Computed values

- SiHCl* → SiCl* + H* on Mo(110): rev-vdW-DF2 (remark: this method missed its lab check) ETS − EIS, with the adsorbed reactant as initial state 0.13 eV
- F_O defect in a-Ga-Zn-O (Ga/Zn = 2/1), O site originally coordinated by three Ga atoms at 1.84, 1.86 and 1.87 Å: DFT-HSE06 (remark: a learned potential made the glass; not checked against measurements; one site in one model; the ion has left its site, so it's more like an interstitial near a neutral vacancy) transition level (−/+) below Ec -0.05 eV
- H-covered Si(001)-2×1, with one P atom just under the site, reaction H* + H* → H2(g) (recombinative desorption) at the two atoms of one dimer (Si-H and Si-H), 2.36 nm² cell: RPBE//r2SCAN+rVV10 (remark: r2SCAN+rVV10 missed its lab check on barriers) Ea 2.06 eV, reverse activation energy from the adsorbed products 1.10 eV
- amorphous Al2O3 on the (11-20) surface of ZnO, Al atom (bonded to 5 O at 1.80 to 1.86 Å; 4.7 Å into the amorphous Al2O3 from the interface) in a stack: DFT-HSE06 (remark: one small model of the interface) q_Al (IAO, ground state) 1.32 e
- otherwise H-covered Ge(001)-2×1, band of the umbrella of GeH3 bonded to Ge (one mode per cell) at the reacting site before the step GeH3* → GeH* + H2(g) (at the two atoms of one dimer (Ge-GeH3 and Ge-H)), 2.6 nm² cell: DFT-PBEsol band position (harmonic approximation) 728 cm-1
- a-InGaZnO (In:Ga:Zn = 1:3:2), O atom (bonded to 1 In and 2 Ga; 3.34 Å from the defect) at interstitial H (charge -1; as a hydroxyl; nearest metals Zn at 2.4 Å, In at 2.7 Å, Ga at 2.7 Å, Zn at 2.7 Å and In at 2.8 Å): HSE06 on r2SCAN geometries (remark: such values missed their lab check; a learned potential made the glass; metals trap two of the electrons, and in HSE06 such forms are almost never as stable as charge +1; includes a lasting rearrangement of the glass) ¹⁷O NMR quadrupolar coupling parameter C_Q 4.06 MHz
- Pd at the coincidence interface of Cu(111) with bcc Ta(110), one solute atom per 0.78 nm², matched at 14:10 surface cells, rotated by 10.2°, Ta strained by 3.1% and -2.7%: DFT-r2SCAN (remark: this method missed its lab check; an idealized interface, with no sites tried inside the Ta; the conductor would break within itself first) solute-induced change in the work of separation per solute atom in the Rice-Wang model, solute on the Cu side after fracture (negative = embrittling) 0.22 eV, segregation-induced change in ideal work of fracture per unit area, solute ending up on the Cu fracture surface 0.05 J/m²
- CH3C/Cu(111), cell cross-section 0.9 nm^2: optB88-vdW//rev-vdW-DF2 mean energy of formation per adsorbate from CH4(g) and H2(g) at 7.8 per nm² 2.99 eV, mean energy of formation per adsorbate from CH4(g) and H2(g) at 8.9 per nm² 3.07 eV
- bare Si(100), with buckled dimers (p(2×2)), Mo atom (in Cl2MoO; bonded to O and 2 Cl, and to Si of the surface) of reacted MoOCl4 (split into Cl2MoO (on Si) and 2 × Cl (on Si)), coverage 0.85 per nm²: r2SCAN on r2SCAN+rVV10 geometries (remark: other products may be lower; less sure, as electrons probably drifted into a level that the hole pulls down) Bader atomic charge q(Mo) in the core-hole final state, hole charge counted 0.88 e, increase in the adsorbate's Bader electron population with the core hole (an overestimate of the charge transfer) 0.89
- Al2Sc (space group Fd-3m), Sc on Al's site paired with one Al vacancy: DFT-r2SCAN (remark: this method missed its lab check on diffusion in compounds) activation energy for migration 1.13 eV, Ea of diffusion including the defect formation energy, stoichiometric compound at 300 °C 3.86 eV
- 4H-carborundum, Fe substituting for Si, 4H polytype, charge -2, spin 2, on the hexagonal site of Si, about Cs symmetry, nucleus: Si with 4 C at 1.82 to 1.91 Å, 3.07 Å from the atom with the most spin, mean of 2 alike, the higher in isotropic coupling's size of 2 such: DD-PBE0 on HSE06 geometries (remark: sensitive to the k-mesh; the isotropic part lacks core polarization) isotropic HFCC of ²⁹Si -4.59 MHz, anisotropic ²⁹Si hyperfine constant b (A∥ = a + 2b) -0.56 MHz
- AlN(0001) with 75% of the surface Al atoms bearing NH2 and 25% bearing NH3, reaction N-H* + HfCp2Cl2 → N-Hf(C5H5)2Cl* + HCl (HfCp2Cl2 = dichlorobis(cyclopentadienyl)hafnium), simulation cell cross-section 1.00 nm²: rev-vdW-DF2//r2SCAN+rVV10 (remark: r2SCAN+rVV10 missed its lab check on barriers; a higher saddle may lie on the way; the polar slab has an unscreened field) activation barrier from the adsorbed state 1.85 eV, ETS relative to the separated reactants 1.21 eV
- Sn-substituted β-Ga2O3 (C2/m, Sn on Ga sites, Sn/(Sn+Ga) = 8.33 at.%, 3.2×10²¹ cm⁻³), periodic neutral impurity centers of C1h symmetry, 6 O in the first coordination shell, pristine r2SCAN lattice vectors, non-SOC calculation: TASK on r2SCAN geometries (remark: not checked against measurements) shift of the valence band maximum on doping, referenced to the host atomic cores -0.125 eV, spectral weight retained by the valence band edge 95 %, proportion of the VBM wavefunction residing on Sn 0.2 %, doping-induced conduction band edge shift (aligned at the host cores) -0.378 eV, Bloch spectral weight of the CB edge 97 %, Sn contribution to the conduction band minimum 10 %
- Al-doped Si (Fd-3m, 3.9×10²⁰ cm⁻³, 0.781 at.% substitutional Al), periodic charge-neutral doping, pristine r2SCAN lattice constants, SOC not included: LAK on r2SCAN geometries (remark: the same calculation in HSE06 missed its lab check) calculated Eg(doped) − Eg(undoped), taken between host-like band edges -0.061 eV
- short-circuited Pt/PbTiO3/Pt heterostructure (tetragonal P4mm film, all layers (001)-oriented), PbO-terminated film of 17 cation planes under -3% biaxial strain, fcc Pt electrodes coherently strained to the film, sharp interfaces, monodomain: r2SCAN+rVV10 (remark: this method missed its lab check; includes any change in the interface's bonding) n-type Schottky barrier for P away from the electrode relative to P toward it 0.79 eV, electron barrier change ΔΦn upon switching, scaled to the thick-film limit (polarization away from the electrode minus toward it) 0.83 eV, λ_eff 0.031 angstrom
- monoclinic HfO2 (space group P21/c), F on O's site next to Sn on Hf's site, in its lowest form at each charge: DD-r2SCAN (remark: its two charges lie on unlike sites or axes; not checked against measurements) transition level (−/+) above Ev 4.80 eV, pressure dependence of the (+1/-1) level above EV, d(ET − EV)/dP 50 meV/GPa, pressure dependence of the (+1/-1) level depth below EC, d(EC − ET)/dP -42 meV/GPa
- bare a-InGaZnO4 surface, surface Zn atom (bonded to 4 O; 1.6 Å below the adsorbate-free surface's top heavy atom) beside the adsorbed product of the step Ta(NMe2)5 → Ta(NMe2)4* + NMe2*, 0.86 nm⁻² coverage: PBEsol ΔSCF on r2SCAN+rVV10 geometries (remark: its lab check passed, but had no case like this; one small patch, and a learned potential made the glass; the product may have lower forms) Zn 2p3/2 chemical shift referenced to the substrate's own Zn 2p3/2 line -0.07 eV
- free-standing rutile (P42/mnm) TiO2(100) slab with 6 cation layers, in-plane cell optimized, areas taken as A0 (as cut), no surface passivation: r2SCAN+rVV10 (remark: not checked against measurements; the k-mesh can miss a band edge) electron affinity (EA) based on the bulk conduction band edge, averaged over the top and bottom surfaces 5.54 eV
- interstitial N in a stack of monoclinic HfO2(010) between Mo(110) electrodes with 5.6 more O per nm², separation of 1.2 Å from the electrode's top atomic plane facing interface 1, areal concentration 9.4×10¹³ cm⁻²: LAK (remark: one site in one model; includes another atom's leaving its site) Bader electron transfer from the defect to the electrode -1.38, net atomic charge of N from Bader analysis -1.54 e
- formation of [ReO4]⁻ from aqueous [ReO3(OH)(H2O)] with release of H2O and H⁺: r2SCAN-D4/SMD//B3LYP-D4 with 12 explicit outer waters (remark: the same calculation in ωB97M-V/SMD missed its lab check; the method's mean absolute error on like measurements is 2.6 log units; a species may have a lower form) pKa value at 25 °C -5.9
- gas-phase dissociation BMeF2 → BF2 + CH3: B2GP-PLYP-D3(BJ)//ωB97X-D3(BJ) (remark: not checked against measurements) ΔE_diss(0 K) 4.59 eV
- electron-attachment-induced fragmentation of vapor-phase RuOBr2 into RuBr2⁻ and neutral O: PBE0-D3(BJ)//ωB97X-D3(BJ) (remark: not checked against measurements; a ground state's spin is unsure) 0 K thermochemical threshold energy 1.50 eV
- second transition state in the aqueous oxidation of the Si-H bond of Si(GeH3)2F-H (a cluster model of SiGe) by peracetic acid, 3 further explicit waters, etchant at 1 mol/L, multistep oxidation; at this point: H-O forms, Si-H breaks, O-O breaks and H transfer: ωB97M-V/SMD//B3LYP-D4 Si-H WBO (bond to leaving group) 0.61, q_IAO(central Si) 0.94 e, IAO partial charge of the leaving hydrogen atom -0.19 e
- Cl-terminated Si(001)-(2×1), reaction SiH2(g) + Cl* → SiH2Cl* (insertion in a surface bond) at a surface Ge atom next to Ge, periodic surface cell, 2.36 nm²: r2SCAN+rVV10 d(Si–Ge) at the TS (bond formed) 2.34 angstrom, d(Si–Cl) at the TS (bond formed) 2.83 angstrom, transition-state interatomic distance of the Ge–Cl bond broken in the reaction 2.50 angstrom, lower bound on the TS imaginary frequency 107 cm-1